{"compound": "the reaction Mo(CH2CHCH2)Cp(CO)2* → MoCp(CO)2* + CH2CHCH2* on Mo(110) precovered with 11.4 O per nm²", "system": "1.75 nm² cell", "method": "RPBE//rev-vdW-DF2", "remark": "the layer has a lower arrangement that the search missed; the layer rearranges into a higher form than its reference, and a lower one may exist; the clean surface's value is doubtful", "energy of the transition state less that on the clean surface, both relative to the gas [eV]": 4.51}
{"compound": "HCOOH* → CHOH* + O* on Cp-precovered Ru(0001) (1.9 Cp/nm²)", "system": "simulation cell of 1.59 nm² in the surface plane", "method": "RPBE//rev-vdW-DF2", "remark": "the clean surface's cell may differ in width", "energy of the transition state less that on the clean surface, both relative to the gas [eV]": 0.34}
{"compound": "the reaction HCOOH* → CHOH* + O* on Ir(211) precovered with 1.6 acac per nm²", "system": "1.82 nm² cell, acac: acetylacetonate", "method": "RPBE//rev-vdW-DF2", "remark": "the layer has a lower arrangement that the search missed; counts from the reactant's rearranged layer; the top may be too high, as its layer is in a higher form than the reactant's; the search may have missed a lower arrangement of the layer; the clean surface's cell may differ in width", "energy of the transition state less that on the clean surface, both relative to the gas [eV]": 0.15}
{"compound": "reaction Rh(EtCp)(chd)* → Rh(cyclo[CH2CHCHCHCHCH])(EtCp)* + H* on Rh(211) precovered with 11.2 H per nm²", "system": "1.78 nm² cell, chd: 1,3-cyclohexadiene", "method": "rev-vdW-DF2", "remark": "this method missed its lab check on clean surfaces' barriers; the barrier may be far too high, as the path may not begin at the reactant's lowest pose; only an estimate, as no saddle converged; it binds differently on the clean surface; further bonds break past the saddle", "energy of the transition state less that on the clean surface, both relative to the gas [eV]": 1.18}
{"compound": "elementary step AlH(CH3)2* → Al(CH3)2* + H* on RuAl(100) (Al termination) with CO pre-adsorbed at 11.2 per nm²", "system": "simulation cell of 1.07 nm² in the surface plane", "method": "optB88-vdW//rev-vdW-DF2", "remark": "the same calculation in rev-vdW-DF2 missed its lab check on clean surfaces' barriers; the surface itself rearranges; the layer rearranges into a higher form than its reference, and a lower one may exist; it binds differently on the clean surface", "energy of the transition state less that on the clean surface, both relative to the gas [eV]": 2.41}
{"compound": "SiH3Cl* → SiH2Cl* + H* on Cl-precovered, Si-terminated Mo3Si(110) (8.9 Cl/nm²)", "system": "simulation cell of 1.35 nm² in the surface plane", "method": "RPBE//rev-vdW-DF2", "remark": "the saddle has no imaginary mode on a rigid slab; the layer rearranges into a higher form than its reference, and a lower one may exist; DFT didn't follow the whole path; it binds differently on the clean surface", "energy of the transition state less that on the clean surface, both relative to the gas [eV]": 2.88}
{"compound": "SiHCl3* → SiHCl2* + Cl* on F-precovered, Si-terminated NbSi2(10-12) (11.7 F/nm²)", "system": "simulation cell of 1.53 nm² in the surface plane", "method": "optB88-vdW//rev-vdW-DF2", "remark": "the same calculation in rev-vdW-DF2 missed its lab check on clean surfaces' barriers; the layer has a lower arrangement that the search missed; the barrier may be too high, as the path starts above the reactants' lowest state; the surface itself rearranges; counts from the reactant's rearranged layer; the top may be too high, as its layer is in a higher form than the reactant's; may include a further rebuilding of the surface; the clean surface's value is doubtful", "energy of the transition state less that on the clean surface, both relative to the gas [eV]": 1.41}
{"compound": "Si2H6* → SiH3SiH2* + H* on Ni/Si-terminated NiSi(111) with 0.6 iPr-dad per nm²", "system": "1.54 nm² cell, iPr-dad: 1,4-diisopropyl-1,4-diazabutadiene", "method": "r2SCAN+rVV10//rev-vdW-DF2", "remark": "the same calculation in rev-vdW-DF2 missed its lab check on clean surfaces' barriers; the clean surface's value is doubtful; the clean surface's cell may differ in width", "energy of the transition state less that on the clean surface, both relative to the gas [eV]": 0.10}
{"compound": "surface Al(CH3)3 splitting into Al(CH3)2 and CH3, all adsorbed, on Al/Ir-terminated IrAl(110) precovered with 9.8 F per nm²", "system": "simulation cell of 1.02 nm² in the surface plane", "method": "r2SCAN+rVV10//rev-vdW-DF2", "remark": "the same calculation in rev-vdW-DF2 missed its lab check on clean surfaces' barriers; the layer has a lower arrangement that the search missed; the surface itself rearranges; the layer rearranges into a higher form than its reference, and a lower one may exist; the search may have missed a lower arrangement of the layer; may include a further rebuilding of the surface; the clean surface was searched harder than the layer; an earlier saddle may be higher; the clean surface's value is doubtful; it binds differently on the clean surface", "energy of the transition state less that on the clean surface, both relative to the gas [eV]": -0.83}
{"compound": "the reaction Mo(CO)6* → Mo(CO)5* + CO* on Si-terminated tetragonal MoSi2(112) precovered with 19.4 Mo per nm²", "system": "1.65 nm² cell", "method": "optB88-vdW//rev-vdW-DF2", "remark": "the same calculation in rev-vdW-DF2 missed its lab check on clean surfaces' barriers; only an estimate, as no saddle converged; the clean surface's value is doubtful", "energy of the transition state less that on the clean surface, both relative to the gas [eV]": -5.01}
{"compound": "the reaction TiCpCl3* + H* → TiCpCl2* + HCl* on Si-terminated C54-TiSi2(111) precovered with 13.9 H per nm²", "system": "1.36 nm² cell", "method": "rev-vdW-DF2", "remark": "this method missed its lab check on clean surfaces' barriers; the surface itself rearranges; may include a further rebuilding of the surface; the clean surface's value is doubtful; it binds differently on the clean surface", "energy of the transition state less that on the clean surface, both relative to the gas [eV]": 0.63}
{"compound": "the reaction WCl6* → WCl5* + Cl* on Si-terminated tetragonal WSi2(112) precovered with 3.2 N(CH3)2 per nm²", "system": "1.24 nm² cell", "method": "r2SCAN+rVV10//rev-vdW-DF2", "remark": "the same calculation in rev-vdW-DF2 missed its lab check on clean surfaces' barriers", "energy of the transition state less that on the clean surface, both relative to the gas [eV]": 0.22}
{"compound": "breakdown of surface-bound AlH(CH3)2 to adsorbed AlH(CH3) and CH3 fragments on Al-terminated θ-CuAl2(001) precovered with 9.6 × 10¹⁴ Cl atoms/cm²", "system": "simulation cell of 1.46 nm² in the surface plane", "method": "rev-vdW-DF2", "remark": "this method missed its lab check on clean surfaces' barriers; the layer has a lower arrangement that the search missed; the barrier may be too high, as the path starts above the reactants' lowest state; the surface itself rearranges; the layer rearranges into a higher form than its reference, and a lower one may exist; may include a further rebuilding of the surface; it binds differently on the clean surface", "energy of the transition state less that on the clean surface, both relative to the gas [eV]": 1.16}